SnGeSi2O8 [P2/m] | HSE | calculated largest energy gap near the Fermi level 4.576 eV | calculated electronic gap between occupied and empty levels 4.576 eV
Mg4Hg6Te5S3Se2 [C2] | r²SCAN | directional harmonic mean hole mass ⟨1/m_h*⟩⁻¹ 0.196 m_e | mixing energy relative to Mg2Hg3S4Se and Mg2Hg3Te4Se in the I-4m2 structure 33.16 meV per atom
Zr2B [R3m], (11-20) surface, 4.8 Å film | r²SCAN | avg. NN distance r_NN 2.386 Å | film thickness (nucleus to nucleus) 3.327 Å | minimum interatomic distance 1.756 Å
(11-20)-oriented TaMo2CN2 surface [P-6m2, No. 187], 5.8 Å film | HSE | near-Fermi-level density of states (DOS, window half-width ≈ 0.2 eV) 0.410 states/eV per atom
Zr7As4 [P-1], neutral Zr vacancy (site 3 of 8), 44-atom cell, Zr-rich | r²SCAN | defect formation energy 2.40 eV
NaCl-type InAs, Si at the As position, 3.7% Si | GGA-PBEsol | near-Fermi-level density of states (DOS, window half-width ≈ 0.4 eV) 0.538 states/eV per atom
Ta2Nb2CN [P3m1], (11-20) surface, 7.8 Å film | HSE (remark: doubtful: it includes the strain energy of another functional's geometry) | E_surf 3.30 J/m²
Na2BiSbTe4 [P2/m], neutral Bi vacancy, 32-atom cell, from the pure elements | r²SCAN | defect formation energy 3.15 eV
MgHg2Zn2Te5 [R3m], (11-20) surface, 8.9 Å film | HSE | ionization potential 5.69 eV
lanthanum palladium germanide (La2PdGe2) [C2/m, No. 12], (010) facet, 6.6 Å film | rev-vdW-DF2 (remark: doubtful: it includes the strain energy of another functional's geometry) | E_surf 1.33 J/m²
Pt3Cu2In intermetallic [Cmmm, No. 65], (010) facet, 18.1 Å film | r2SCAN+SOC | electron work function 4.79 eV
TiCuAl6 intermetallic [Cmmm, No. 65], neutral Cu-on-Ti antisite, 32-atom cell | PBEsol+DMFT | largest long-lived d-shell local moment in the paramagnetic state 0.241 μ_B | maximum equal-time d-shell moment 1.692 μ_B